At the DFT-LDA level, tetragonal (P42/nmc) ZrO₂ co-doped with 6.25 at.% Y and 6.25 at.% Nb (cation basis) (stress-free, one quasi-random Zr28Y2Nb2O64 cell) (remark: not checked against measurements) shows a direction-averaged optical permittivity of 5.60.

At the DFT (PBEsol) level, the band of the O-H stretch of OH bonded to Si (4 modes per cell) on SiO₂(101) (α-cristobalite, 4.9 single silanols/nm²) (1.6 nm² cell) (remark: not checked against measurements) shows an infrared band strength per cell for out-of-plane polarisation of 4.5 km/mol.